Calculated properties

## gaseous SnFI3⁺, doublet, cation of: fluorotriiodotin
ωB97X-D3(BJ) results
largest I–Sn–I bond angle: 122 °